Simulation summary

With r2SCAN+rVV10, we obtain for a vacuum-separated ZrO2 (100) slab containing 8 cation planes and constructed from the tetragonal structure (space group P42/nmc) (Miller indices referred to a 3.6 × 3.6 × 5.2 Å cell, under -1.5% biaxial strain, clean surfaces) (remark: not checked against measurements; the film left that phase as it relaxed, and what it became depends on the search) an excess stress per surface in the direction of the 5.13 Å cell edge (positive values tensile) of -6.12 N/m, a half the slab's total excess 2D stress perpendicular to the 5.13 Å lattice vector (tensile positive) of 8.96 N/m and a magnitude of the excess shear force per unit length per face along the 5.13 Å cell edge of 0.04 N/m.